First-principles data

ordered Sc0.6Ga0.2Al0.2N (R3m), uniaxially strained by +3% along [0001], zero transverse strain by DFT-PBEsol -> computed band gap 2.18 eV
Al4N3P (P3m1), at p = 12 GPa by hybrid DFT (HSE06) -> computed band gap 0.00 eV
MgZnHg2SeTe3 (Pmm2) by DFT-PBEsol (remark: doubtful: the gap is so narrow that the bands may be crossed or inverted) -> computed band gap 0.14 eV
ordered In0.75Al0.25As0.5Sb0.5 (Pmm2) by hybrid DFT (HSE06) -> computed band gap 0.57 eV